Simulation summary

porous organosilicate glass (SiCOH) with two methyl groups to three Si (modelled as Si27C18O45H54), reaction Si-CH3 + HF → Si-F + CH4 of one molecule with one Si-CH3 bond, at one 1.84 Å bond picked as typical, with the attacked Si bonded to 3 O and 1 C, and the leaving C to 3 H and 1 Si at angles of 110°, 111° and 112° to the bond, at the transition state by r2SCAN+rVV10 (remark: the glass is a bond-switching model) -> imaginary wavenumber with the rest of the glass held still 726 cm-1, distance from the attacked Si to the leaving C 2.09 Å, distance from the attacked Si to the molecule's F 1.95 Å, distance from the molecule's F to the transferred H 1.22 Å, distance from the leaving C to the transferred H 1.31 Å
neutral Be atom interacting with a neutral Tc atom in vacuum, lowest-energy electronic solution found, classical scattering integral over the repulsive part of the pair potential, energy as ECM by scalar-relativistic LDA (remark: not checked against measurements) -> momentum-transfer cross section (at 100 eV) 2.13 Å², momentum-transfer cross section (at 300 eV) 1.18 Å², momentum-transfer cross section (at 1000 eV) 0.531 Å², momentum-transfer cross section (at 3000 eV) 0.219 Å²